C9H7IN2O (P-1) / r²SCAN+rVV10 / energy above hull 289 meV/atom / cohesive energy 5.04 eV/atom / density 2.08 g/cm³ / formation energy with spin-orbit coupling -0.061 eV/atom
EuAl₂Ge (Pnma) / r2SCAN / states at the Fermi level 0.13 per eV per atom
Cs₄CdNi₃F₁₂ (R3̄m) / r²SCAN+U / electron mass (in the ab plane) 8.0 m_e / electron mass (along c) 23 m_e
Sc4HfRu (P4/mmm) / r2SCAN / bulk modulus 76 GPa
AgAu₂Sn₈ (C2/m) / r2SCAN / plasma frequency 5.78 eV / rms Fermi velocity 8.81 ×10⁵ m/s / resistivity times mean free path 13.9 ×10⁻¹⁶ Ω m² / lowest plasma frequency 5.01 eV / highest plasma frequency 6.39 eV / resistivity times mean free path along best axis 11.9 ×10⁻¹⁶ Ω m²
AgNiSnS₄ (Imma) / r2SCAN (remark: metallic, and in good metals electrons carry most of the heat) / bulk over shear modulus 3.68 / longitudinal sound speed 4.67 km/s / transverse sound speed 2.09 km/s / mean sound speed 2.36 km/s / Debye temperature 259 K / minimum lattice thermal conductivity 0.67 W/(m K)
SrCoPuO5 (C2/c) / r²SCAN+U / other spins edge below the valence band top 0.09 eV / other spins edge above the conduction band bottom 0.84 eV
IrPt4Zn5 (P4/mmm) / r2SCAN / states at the Fermi level 0.28 per eV per atom
Ba3Sr5Ti8O24 (P4/mmm) / HSE06 / calculated band gap with spin-orbit coupling 3.28 eV
TmAl₃C₃ (P6₃/mmc) / r2SCAN / nearest neighbours (Al–C) 1.96 Å / nearest neighbours (Tm–C) 2.51 Å
NiRhB (C2/m) / r2SCAN / field gradient Vzz (Ni) -2.84 ×10²¹ V/m² / field gradient's asymmetry (Ni) 0.26 / quadrupole coupling size (Ni) 11.1 MHz / highest NQR line (Ni) 5.63 MHz / field gradient Vzz (Rh) -1.75 ×10²¹ V/m² / field gradient's asymmetry (Rh) 0.56
RuZnSn₄ (I4/mcm) / r2SCAN / plasma frequency 2.16 eV / rms Fermi velocity 3.86 ×10⁵ m/s / resistivity times mean free path 47.7 ×10⁻¹⁶ Ω m² / lowest plasma frequency 1.80 eV / highest plasma frequency 2.75 eV / resistivity times mean free path along best axis 30.4 ×10⁻¹⁶ Ω m²
La₂Au₃Zn (Fmmm) / r2SCAN / field gradient Vzz (Zn) 10.4 ×10²¹ V/m² / field gradient's asymmetry (Zn) 0.06 / quadrupole coupling size (Zn) 30.6 MHz / highest NQR line (Zn) 9.17 MHz
ScTaCoRu (P4mm) / r2SCAN / mean Bader basin volume (Sc) 10.4 Å³ / mean Bader basin volume (Ta) 14.1 Å³ / mean Bader basin volume (Co) 17.2 Å³ / mean Bader basin volume (Ru) 20.9 Å³
ordered LaTe₀.₈S₀.₂ (I4/mmm) / r²SCAN+rVV10 / interband ε2 (0.5 eV) 37 / interband ε2 (0.75 eV) 26 / interband ε2 (1 eV) 9.0 / interband ε2 (1.25 eV) 4.9 / interband ε2 (1.5 eV) 3.5 / interband ε2 (2 eV) 3.5
ZrCo6As4 (P-6m2) / r2SCAN / calculated band gap 0.0 eV
Sc₈Co₂Bi (C2/m) / r2SCAN / plasma frequency 1.36 eV / rms Fermi velocity 1.44 ×10⁵ m/s / resistivity times mean free path 42.4 ×10⁻¹⁶ Ω m² / lowest plasma frequency 1.03 eV / highest plasma frequency 1.68 eV / resistivity times mean free path along best axis 28.6 ×10⁻¹⁶ Ω m²
C₂₀H₂₀Cl₂CoN₄O₁₀ (P1̄) / r²SCAN+rVV10 / net magnetic moment 0.1 μB/atom
Ca2SnP (Cmcm) / r²SCAN+rVV10 (remark: metallic, and in good metals electrons carry most of the heat) / bulk over shear modulus 1.89 / longitudinal sound speed 4.48 km/s / transverse sound speed 2.49 km/s / mean sound speed 2.78 km/s / Debye temperature 272 K / minimum lattice thermal conductivity 0.57 W/(m K)
B1 yttrium monoselenide / r2SCAN / plasma frequency 6.52 eV / rms Fermi velocity 8.77 ×10⁵ m/s / resistivity times mean free path 10.7 ×10⁻¹⁶ Ω m²
ordered Ba₀.₅Sr₀.₅S (R3m) / r²SCAN+rVV10 / distance to the next valence band 0.23 eV
SrZn₇Al₅ (Imm2) / r2SCAN / electrons per atom (filled shells, Zn 3d) 10 / band centre from the Fermi level (filled shells, Zn 3d) -7.91 eV / electrons per atom (filled shells, Al 3p) 2.9 / band centre from the Fermi level (filled shells, Al 3p) -4.09 eV
SrLaPt (Pmmn) / r²SCAN+rVV10 / states at the Fermi level 0.75 per eV per atom
Y3CoSi3 (C2/m) / r2SCAN / largest spin moment within a sphere 1.09 μB